Simulation summary

- polar orthorhombic (Pca21) HfO2 with Al on 6.25% of the cation sites and compensating vacancies on 1.56% of the O sites, single-domain (001) epitaxial film at -3% in-plane biaxial strain, single Hf30Al2O63 SQS, 1 ∥ long axis, 3 ∥ polarization defined relative to the fluorite phase: DFT-LDA (remark: not checked against measurements) d33,f (clamped film, out-of-plane) -0.24 pm/V
- wurtzite AlN co-doped with Ca (16.7% of cation sites) and Ti (16.7% of cation sites), film orientation (0001), +2% biaxial strain, single quasi-random Al32Ca8Ti8N48 supercell, mono-domain: r2SCAN meta-GGA (remark: the same calculation in r2SCAN+rVV10 missed its lab check) d33,f (clamped film, out-of-plane) 8.88 pm/V